Computed values

gaseous MnI(CO)3 (name: tricarbonyliodomanganese) was studied in B2GP-PLYP-D3(BJ)//ωB97X-D3(BJ) (remark: a ground state's spin is unsure), where its electronic energy of the quintet relative to the singlet equals 1.28 eV and its electronic energy of the triplet relative to the singlet equals 1.02 eV.